We ran r²SCAN+rVV10 on the (011) surface of C13H10CdFNO5 in P-1 (ending in H over CH2, from the bulk band edges) and found that its electron affinity (EA) is 3.04 eV.

We ran HSE on the (012) face of Lu3CuO6 in No. 2 (top layer O, then O and LuO, from the bulk band edges) and found that its electron affinity (EA) is 5.41 eV.

When the (111) face of Y2MnCrO6 in No. 14 (top layer O, then 2 O, O and O, from the bulk band edges) is calculated with r²SCAN+U, the electron affinity (EA) is 4.26 eV.

When the (210) face of Sr3LaP3 in No. 198 (top layer 2 Sr, then P, from the bulk band edges) is calculated with r²SCAN+rVV10, the electron affinity (EA) is 1.73 eV.

When the (-111) face of fibrous red phosphorus (P) (top layer 12 P, then P, from the bulk band edges) is calculated with r²SCAN+rVV10, the electron affinity (EA) is 3.91 eV.

When the (11-1) face of CaNbF7 in No. 11 (top layer F, then 3 F, from the bulk band edges) is calculated with r²SCAN, the electron affinity (EA) is 4.69 eV.

When the (11-20) surface of C2H5CuINS in P31c (ending in H over 2 H, from the bulk band edges) is calculated with r²SCAN+rVV10, the electron affinity (EA) is 2.47 eV.

When the (112) face of LiNO3·3H2O in No. 63 (top layer O (out of NO3H), then H, NO2H (out of NO3H) and H, from the bulk band edges) is calculated with HSE, the electron affinity (EA) is 2.67 eV.

We ran HSE on the (010) surface of C2H5KN3O3PS2 in P-1 (ending in H over HO, from the bulk band edges) and found that its electron affinity (EA) is 1.51 eV.

When the (001) face of tetragonal barium magnesium disilicate (top layer 2 Ba, then 2 O, from the bulk band edges) is calculated with HSE, the electron affinity (EA) is -2.23 eV.

We ran HSE on the (110) face of C4H8Cl2NpO3 in No. 15 (top layer H (out of HC), then H, C, a half layer of H, a half layer of C, a half layer of H, C, O, C (out of HC) and O, from the bulk band edges) and found that its electron affinity (EA) is 3.93 eV.

When the (10-14) surface of MgZnO2 in R-3m (ending in MgZnO2 over MgZnO2, from the bulk band edges) is calculated with HSE, the electron affinity (EA) is 1.60 eV.

We ran r²SCAN+U on the (001) face of ferric titanate in No. 15 (top layer O, then Fe, from the bulk band edges) and found that its electron affinity (EA) is 4.66 eV.

When the (001) surface of BiTiNbO6 in P1 (ending in half a plane of Bi over O and O, from the bulk band edges) is calculated with r²SCAN, the electron affinity (EA) is 2.96 eV.

We ran r²SCAN+rVV10 on the (10-1) surface of SbAs3Se6 in P21/m (ending in Se over As, Se and As, from the bulk band edges) and found that its electron affinity (EA) is 4.54 eV.

We ran r²SCAN on the (0001) surface of Ti2FeNiSb2 in R3m (ending in Sb over Ni, from the bulk band edges) and found that its electron affinity (EA) is 4.05 eV.

We ran r²SCAN on the (201) face of Ag2CuF4 in No. 65 (top layer F, then Ag2CuF2, from the bulk band edges) and found that its electron affinity (EA) is 4.88 eV.

When the (211) surface of Ti2Pd2InBi in I-42d (ending in half a plane of TiIn over Pd and TiIn, from the bulk band edges) is calculated with r²SCAN, the electron affinity (EA) is 3.89 eV.

When the (111) face of Sr4AlTaO8 in No. 65 (top layer a half layer of O, then 2 Sr, from the bulk band edges) is calculated with r²SCAN, the electron affinity (EA) is 0.27 eV.

When the (1110) surface of Mg2HgZn2Se5 in I-4m2 (ending in Mg2HgZn2Se5 over Mg2HgZn2Se5, from the bulk band edges) is calculated with HSE, the electron affinity (EA) is 4.18 eV.

When the (33-1) face of HgZn2Se3 in No. 9 (top layer HgZn2Se2, then Se, from the bulk band edges) is calculated with r²SCAN+rVV10, the electron affinity (EA) is 4.89 eV.

We ran HSE on the (116) face of CuAl2AsSe2 in No. 119 (top layer CuAl2AsSe2, then CuAl2AsSe2, from the bulk band edges) and found that its electron affinity (EA) is 3.81 eV.

When the (010) face of Na2NiCrF7 in No. 74 (top layer NiF (out of NaNiF), then 2 F, from the bulk band edges) is calculated with HSE, the electron affinity (EA) is 1.45 eV.

We ran HSE on the (110) face of rubidium hexachlorostannate in No. 225 (top layer 2 Cl, then Rb2SnCl2, from the bulk band edges) and found that its electron affinity (EA) is 4.49 eV.

When the (110) face of CuIn5S8 in No. 216 (top layer a half layer of In2S4, then CuIn3S4, from the bulk band edges) is calculated with HSE, the electron affinity (EA) is 5.28 eV.

When the (101) face of Ba2ZnS3 in No. 62 (top layer Ba, then 2 S and BaS, from the bulk band edges) is calculated with r²SCAN+rVV10, the electron affinity (EA) is 1.16 eV.

We ran r²SCAN+rVV10 on the (101) face of Ga4GeSb2Te in No. 121 (top layer a half layer of Te, then Ga, from the bulk band edges) and found that its electron affinity (EA) is 4.32 eV.

We ran r²SCAN on the (11-1) surface of Ba2LaBiO6 in C2/m (ending in O over 2 Ba, from the bulk band edges) and found that its electron affinity (EA) is 1.71 eV.

We ran r²SCAN on the (10-11) face of Ba3In(BO3)3 in No. 148 (top layer a half layer of InO2, then 2 O, from the bulk band edges) and found that its electron affinity (EA) is 1.87 eV.

We ran r²SCAN on the (001) face of ordered BeGe0.5Si0.5As2 in No. 82 (top layer a half layer of As, then BeGe, from the bulk band edges) and found that its electron affinity (EA) is 4.52 eV.

When the (010) surface of SbOF3 in P-1 (ending in 2 F over Sb, from the bulk band edges) is calculated with HSE, the electron affinity (EA) is 6.08 eV.

When the (100) face of Pb2Se5 in No. 1 (top layer Se, then Pb, from the bulk band edges) is calculated with r²SCAN+rVV10, the electron affinity (EA) is 4.19 eV.